Simulation summary

Q: What does r2SCAN+rVV10 give for one W atom adsorbed on free-standing monolayer graphene with a pentagon-heptagon grain boundary of tilt angle 21.8° (where it lands) (remark: this method missed its lab check)?
A: The out-of-plane distance from the center plane of the sheet is 2.03 angstrom.

Q: What does r2SCAN+rVV10 give for one lithium atom on a free-standing, defect-free hexagonal BN monolayer (at the transition state for passing through)?
A: The out-of-plane distance from the center plane of the sheet is 0.15 angstrom, the Bader partial charge of lithium is 0.80 e, the m_Hirshfeld(Li) is 0.05 Bohr magnetons, the total spin magnetic moment is 1 Bohr magnetons, the shortest Li–N interatomic distance is 1.55 angstrom and the shortest Li–B interatomic distance is 1.66 angstrom.

Task: estimate the r2SCAN+rVV10 result for isolated Co atom on a suspended pristine 1T-TiS₂ monolayer (at the transition state for passing through).
Answer: out-of-plane distance from the center plane of the sheet 0.26 angstrom, Bader partial charge of cobalt 0.23 e, m_Hirshfeld(Co) 1.18 Bohr magnetons, total spin magnetic moment 1 Bohr magnetons, shortest Co–S interatomic distance 2.08 angstrom and shortest Co–Ti interatomic distance 2.23 angstrom

Task: estimate the r2SCAN+rVV10 result for a single Mo atom on free-standing graphene with a divacancy, 4 rim atoms replaced by N and O in turn (at its deepest site) (remark: a lower state that displaces an atom of the sheet isn't counted).
Answer: out-of-plane distance from the center plane of the sheet 0.18 angstrom, Bader partial charge of molybdenum 1.66 e, m_Hirshfeld(Mo) 1.81 Bohr magnetons, total spin magnetic moment 2 Bohr magnetons, shortest Mo–O interatomic distance 1.98 angstrom and shortest Mo–C interatomic distance 2.01 angstrom

Q: What does r2SCAN+rVV10 give for single Ag atom on suspended h-BN monolayer with a tetravacancy centred on one N whose 6 edge atoms are substituted by O (where it lands) (remark: this method missed its lab check)?
A: The out-of-plane distance from the center plane of the sheet is 1.64 angstrom.

Q: What does r2SCAN+rVV10 give for single Sb adatom on a free-standing pristine 1H-WSe₂ monolayer (at the transition state for passing through)?
A: The out-of-plane distance from the center plane of the sheet is 1.23 angstrom, the Bader partial charge of antimony is 0.48 e, the m_Hirshfeld(Sb) is 0.16 Bohr magnetons, the total spin magnetic moment is 1 Bohr magnetons, the shortest Sb–Se interatomic distance is 2.47 angstrom and the shortest Sb–W interatomic distance is 2.59 angstrom.

Task: estimate the r2SCAN+rVV10 result for one rhodium atom on an unsupported 1H-WS₂ monolayer with two neighbouring columns of sulfur removed (where it lands) (remark: this method missed its lab check).
Answer: out-of-plane distance from the center plane of the sheet 1.92 angstrom

Q: What does r2SCAN+rVV10 give for an isolated Pt atom on suspended defect-free single-layer 2H-MoS₂, strained 2% biaxially in tension (at the transition state for passing through)?
A: The out-of-plane distance from the center plane of the sheet is 0.27 angstrom, the Bader partial charge of platinum is -0.07 e, the m_Hirshfeld(Pt) is 0.15 Bohr magnetons, the total spin magnetic moment is 0 Bohr magnetons, the shortest Pt–S interatomic distance is 2.27 angstrom and the shortest Pt–Mo interatomic distance is 2.47 angstrom.

Task: estimate the r2SCAN+rVV10 result for single Ti atom on unsupported graphene with one V_C point defect (where it lands) (remark: this method missed its lab check).
Answer: out-of-plane distance from the center plane of the sheet 1.35 angstrom

Task: estimate the r2SCAN+rVV10 result for Fe adatom on a free-standing 1H-MoS₂ monolayer with a V_S2 column vacancy (top and bottom S of the same column missing) (at the transition state for passing through).
Answer: out-of-plane distance from the center plane of the sheet 0.00 angstrom, Bader partial charge of iron -0.22 e, m_Hirshfeld(Fe) 1.79 Bohr magnetons, total spin magnetic moment 2 Bohr magnetons, shortest Fe–Mo interatomic distance 2.11 angstrom and E_def of the sheet 2.89 eV

Q: What does r2SCAN+rVV10 give for one Mo adatom on free-standing monolayer h-BN with a tetravacancy (one N and its three neighbours removed) whose 6 rim atoms each hold one H (where it lands) (remark: this method missed its lab check)?
A: The out-of-plane distance from the center plane of the sheet is 2.87 angstrom.

Q: What does r2SCAN+rVV10 give for unsupported single-layer h-BN containing one B monovacancy (V_B) with a single Cl atom on it (at the transition state for passing through)?
A: The vertical distance from the central plane of the sheet is 0.60 angstrom, the AIM atomic charge q(Cl) is 0.52 e, the magnetic moment in the PAW sphere of Cl is 0.00 μB, the shortest guest–sheet Cl–N distance is 1.69 angstrom, the maximum displacement of the membrane atoms is 0.81 angstrom and the distortion energy of the sheet is 1.24 eV.

Task: estimate the r2SCAN+rVV10 result for single Nb adatom on a free-standing pristine 1H-MoTe₂ monolayer (at its deepest site).
Answer: out-of-plane distance from the center plane of the sheet 0.00 angstrom, Bader partial charge of niobium 1.11 e, m_Hirshfeld(Nb) 0.02 Bohr magnetons, total spin magnetic moment 1 Bohr magnetons, shortest Nb–Mo interatomic distance 2.53 angstrom and shortest Nb–Te interatomic distance 2.67 angstrom

Q: What does r2SCAN+rVV10 give for single Ti atom on free-standing monolayer 1H-MoSe₂ with a V_MoSe6 vacancy complex (one Mo and its six Se neighbours missing) (at the transition state for passing through)?
A: The out-of-plane distance from the center plane of the sheet is 0.62 angstrom, the Bader partial charge of titanium is 1.33 e, the m_Hirshfeld(Ti) is 0.26 Bohr magnetons, the total spin magnetic moment is 2 Bohr magnetons, the shortest Ti–Se interatomic distance is 2.47 angstrom and the shortest Ti–Mo interatomic distance is 2.74 angstrom.

Q: What does r2SCAN+rVV10 give for one Rh atom on free-standing pristine monolayer 1H-MoS2, at 6% biaxial tension (at its deepest site)?
A: The out-of-plane distance from the center plane of the sheet is 0.00 angstrom, the Bader partial charge of rhodium is 0.17 e, the m_Hirshfeld(Rh) is 0.07 Bohr magnetons, the total spin magnetic moment is 1 Bohr magnetons, the shortest Rh–S interatomic distance is 2.29 angstrom and the shortest Rh–Mo interatomic distance is 2.45 angstrom.

Q: What does r2SCAN+rVV10 give for one Bi atom on free-standing graphene with a divacancy whose 4 rim atoms are replaced by N (at the transition state for passing through)?
A: The out-of-plane distance from the center plane of the sheet is 0.00 angstrom, the Bader partial charge of bismuth is 1.30 e, the m_Hirshfeld(Bi) is 0.72 Bohr magnetons, the total spin magnetic moment is 1 Bohr magnetons, the shortest Bi–N interatomic distance is 2.21 angstrom and the E_def of the sheet is 2.62 eV.

Q: What does r2SCAN+rVV10 give for one Kr atom on free-standing pristine hexagonal bilayer SiO2 (in its physisorption well)?
A: The vertical distance from the central plane of the sheet is 4.65 angstrom, the AIM atomic charge q(Kr) is 0.01 e, the shortest guest–sheet Kr–O distance is 3.62 angstrom, the maximum displacement of the membrane atoms is 0.02 angstrom and the net magnetic moment is 0.00 Bohr magnetons.

Task: estimate the r2SCAN+rVV10 result for one Sr atom on a freestanding ML h-BN membrane with a single B-site vacancy (V_B) (at the transition state for passing through).
Answer: out-of-plane distance from the center plane of the sheet 0.14 angstrom, Bader partial charge of strontium 1.49 e, m_Hirshfeld(Sr) 0.08 Bohr magnetons, total spin magnetic moment 1 Bohr magnetons, shortest Sr–N interatomic distance 2.16 angstrom and shortest Sr–B interatomic distance 2.60 angstrom

Task: estimate the r2SCAN+rVV10 result for one Na atom on free-standing monolayer 1H-WSe2 with two neighbouring empty Se columns (at the transition state for passing through).
Answer: out-of-plane distance from the center plane of the sheet 0.00 angstrom, Bader partial charge of sodium 0.81 e, m_Hirshfeld(Na) 0.04 Bohr magnetons, total spin magnetic moment 1 Bohr magnetons, shortest Na–W interatomic distance 2.83 angstrom and E_def of the sheet 0.72 eV

Q: What does r2SCAN+rVV10 give for one Ag atom on free-standing nanoporous graphene with a F-terminated one-ring pore (6 C atoms removed, 6 rim atoms each bonded to one F) (at the transition state for passing through)?
A: The out-of-plane distance from the center plane of the sheet is 0.04 angstrom, the Bader partial charge of silver is 0.75 e, the m_Hirshfeld(Ag) is 0.00 Bohr magnetons, the total spin magnetic moment is 0 Bohr magnetons, the shortest Ag–C interatomic distance is 2.13 angstrom and the E_def of the sheet is 4.00 eV.

Q: What does r2SCAN+rVV10 give for one F atom on unsupported defective graphene (single C vacancy) (at the transition state for passing through)?
A: The vertical distance from the central plane of the sheet is 0.22 angstrom, the AIM atomic charge q(F) is -0.59 e, the magnetic moment in the PAW sphere of F is 0.03 μB, the shortest guest–sheet F–C distance is 1.52 angstrom, the maximum displacement of the membrane atoms is 0.84 angstrom and the distortion energy of the sheet is 1.30 eV.

Q: What does r2SCAN+rVV10 give for one N atom on free-standing pristine monolayer 1H-WS2 (at a site where it displaces an atom of the sheet) (remark: bonds of the sheet break open)?
A: The vertical distance from the central plane of the sheet is 1.14 angstrom, the lateral distance from the defect center is 1.79 angstrom, the shortest guest–sheet N–S distance is 1.66 angstrom and the shortest guest–sheet N–W distance is 2.13 angstrom.

Task: estimate the r2SCAN+rVV10 result for one Sb atom on free-standing monolayer 1H-MoS2 with O in place of both S atoms of one column (where it lands) (remark: this method missed its lab check).
Answer: out-of-plane distance from the center plane of the sheet 4.09 angstrom

Task: estimate the r2SCAN+rVV10 result for one Ir atom adsorbed on 2% biaxially tensile-strained free-standing pristine graphene (at the transition state for passing through).
Answer: out-of-plane distance from the center plane of the sheet 0.38 angstrom, Bader partial charge of iridium 0.71 e, m_Hirshfeld(Ir) 0.11 Bohr magnetons, total spin magnetic moment 1 Bohr magnetons, shortest Ir–C interatomic distance 1.92 angstrom and E_def of the sheet 13.56 eV